Formula & Symmetry & Case & Functional & Remark & Result & lab value \\
\hline
Fr2KYBr6 & Fm-3m & - & DFT-PBEsol & - & mean electron mass 0.33 electron masses & - \\
ordered Hg0.2Zn0.8Se0.4Te0.6 & R3m & (11-20)-oriented surface, 4.2 Å thick film & DFT-PBEsol & - & electron affinity 3.42 eV & - \\
vanadium digermanide & P6222 & - & PET-OMat-S (machine-learned potential) & - & energy of formation -0.16 eV per atom & - \\
CdSiN2 & Pna21 & - & DFT-HSE06 & - & theoretical band gap 2.85 eV & - \\
TaSnS4 & C2/m & 2D sheet, 5-layer & r2SCAN+D3(BJ) & doubtful & work function 5.76 eV & - \\
Sr3Ir4Ga4 & I-42m & Ge_Ga, 1 of 12 replaced & DFT-PBEsol & - & substitution energy -0.29 eV & - \\
rhombohedral vanadium(III) oxide & - & (11-20)-oriented surface, 7.2 Å thick film & DFT-PBEsol & doubtful & work function 4.39 eV & V2O3 (R-3c): work function = 4.9 eV (average for clean surface) \\
HfTaTeSSe2 & C2/m & - & r2SCAN+rVV10 & doubtful: it includes the strain energy of another functional's geometry & energy of mixing from HfTaS2Se2 and HfTaTe2Se2 in the P2/m structure 9.494 meV/atom & - \\
ordered InSe0.5S0.5 & Pmn21 & (100)-oriented surface, 10.1 Å thick film & HISS+SOC & doubtful: it includes the strain energy of another functional's geometry & surface energy 0.57 J/m² & - \\
TaNb2VS10 & Pm & - & rVV10 & - & energy of formation -0.78 eV per atom & - \\
NaCr5Se8 & C2/m & Vac_Se⁰ (site 4 of 4), 28 atoms per supercell, pure elements as reference & PET-OMat-S (machine-learned potential) & - & defect formation energy 2.02 eV & - \\
Hf4InC2As & P-6m2 & C_As⁰, 32 atoms per supercell, pure elements as reference & SCAN+rVV10 & doubtful: it includes the strain energy of another functional's geometry & defect formation energy 3.05 eV & - \\